Calculated properties

At the PBEsol+U level, gallium niobate (space group I-4) (remark: without LO-TO splitting) shows a highest optical phonon frequency at Γ of 981 cm^-1. At the TM level, AlCu3 (space group Cmmm) (on the lattice of NiCu3) shows an electronic density of states near the Fermi level (within about 0.2 eV) of 0.285 states/eV per atom and a mean Fermi speed of 8.585 10⁵ m/s. At the HSE06 level, BeSe2Te3Zn4 (space group Cm) shows a calculated density of 5.350 g/cc, an average distance from each atom to its closest neighbor of 2.458 Å, a lattice constant a of 21.51 Å, a b lattice parameter of 4.147 Å, a cell parameter along the c axis of 5.863 Å and an interaxial angle β in the conventional cell of 105.7 °. According to GGA-PBEsol, CaCs2F2H2 (space group I4/mmm) has a mean atomic volume of 21.9 A^3/atom.